Task: estimate the r2SCAN, harmonic result for PdIn (space group #221).
Answer: lowest optical phonon at Γ (negative if imaginary) by r2SCAN 139 cm⁻¹, highest phonon at Γ without the LO shift by r2SCAN 139 cm⁻¹, lowest phonon among the waves that double the cell (negative if imaginary) by r2SCAN 51 cm⁻¹, most imaginary phonon (negative, or 0 if there is none) by r2SCAN 0 cm⁻¹, top of the phonon spectrum by r2SCAN 169 cm⁻¹ and mean phonon frequency by r2SCAN 103 cm⁻¹

Task: estimate the r2SCAN+rVV10, harmonic result for Ge2Te3 (space group #12).
Answer: lowest optical phonon at Γ (negative if imaginary) by r2SCAN 35 cm⁻¹, highest phonon at Γ without the LO shift by r2SCAN 277 cm⁻¹, lowest phonon among the waves that double the cell (negative if imaginary) by r2SCAN 14 cm⁻¹, most imaginary phonon (negative, or 0 if there is none) by r2SCAN 0 cm⁻¹, top of the phonon spectrum by r2SCAN 281 cm⁻¹ and mean phonon frequency by r2SCAN 128 cm⁻¹

Q: What does r2SCAN, harmonic give for Sc2Ni3IrGe4 (space group P4mm)?
A: The lowest optical phonon at Γ (negative if imaginary) by r2SCAN is 60 cm⁻¹, the highest phonon at Γ without the LO shift by r2SCAN is 308 cm⁻¹, the lowest phonon among the waves that double the cell (negative if imaginary) by r2SCAN is -40 cm⁻¹, the most imaginary phonon (negative, or 0 if there is none) by r2SCAN is -40 cm⁻¹ and the top of the phonon spectrum by r2SCAN is 321 cm⁻¹.

Q: What does r2SCAN, harmonic give for Y3AlN (space group Pm-3m)?
A: The lowest optical phonon at Γ (negative if imaginary) by r2SCAN is 143 cm⁻¹, the highest phonon at Γ without the LO shift by r2SCAN is 423 cm⁻¹, the lowest phonon among the waves that double the cell (negative if imaginary) by r2SCAN is 51 cm⁻¹, the most imaginary phonon (negative, or 0 if there is none) by r2SCAN is 0 cm⁻¹, the top of the phonon spectrum by r2SCAN is 467 cm⁻¹ and the mean phonon frequency by r2SCAN is 212 cm⁻¹.